At the PET-OMat-S (machine-learned potential) level, ZrAu2Al2 (P4/nmm) shows an isotropic shear modulus μ (Hill approximation) of 27.22 GPa, a modulus of elasticity (Hill average) of 75.94 GPa, an elastic tensor component C11 of 135.3 GPa, an elastic tensor component C12 of 108.2 GPa, an elastic tensor component C13 of 112.6 GPa and an elastic tensor component C33 of 150.3 GPa.
According to MACE-MPA-0 (machine-learned potential), MgAgPdAl2 (P-1) has an isotropic shear modulus μ (Hill approximation) of 24.41 GPa, a modulus of elasticity (Hill average) of 66.02 GPa, a highest Γ-point phonon frequency of the simulation cell of 341.2 cm⁻¹, an isotropic Poisson ratio (VRH) of 0.352, a polycrystalline P-wave velocity of 4.343 km s⁻¹ and an aggregate shear-wave velocity VS of 2.074 km s⁻¹.
According to HSE06, half-Heusler TiPtGe (F-43m) has an isotropic shear modulus μ (Hill approximation) of 72.37 GPa, a modulus of elasticity (Hill average) of 190.7 GPa, an elastic tensor component C11 of 238.6 GPa, an elastic tensor component C12 of 141.7 GPa, an elastic tensor component C44 of 94.71 GPa and an isotropic Poisson ratio (VRH) of 0.317.
According to SevenNet-l3i5 (machine-learned potential), Nb2MoCo (Fm-3m) has an isotropic shear modulus μ (Hill approximation) of 17.93 GPa, a modulus of elasticity (Hill average) of 52.15 GPa, an elastic tensor component C11 of 209.4 GPa, an elastic tensor component C12 of 180.3 GPa, an elastic tensor component C44 of 20.66 GPa and an isotropic Poisson ratio (VRH) of 0.454.